Calculated properties

formula	space group	case	functional	surface energy γ [J/m²]
SbTe2 (20-21) surface	P-3m1	-	r2SCAN+D4	0.24
Si2Te2SeS	C2	(001) surface	r2SCAN+rVV10	0.47